Computed values

At the DFT-PBEsol level, wurtzite GaN with Mg on 25% of the cation sites and Ge on 25% of the cation sites (stress-free, one quasi-random Ga24Mg12Ge12N48 cell, single domain) (remark: the same calculation in r2SCAN+rVV10 missed its lab check) shows a piezoelectric coefficient d33 of 4.1 pm/V, a piezoelectric coefficient d31 of -2.0 pm/V, a piezoelectric coefficient d15 of -3.6 pm/V and a d33,f of a substrate-clamped film along the c axis of 2.99 pm/V.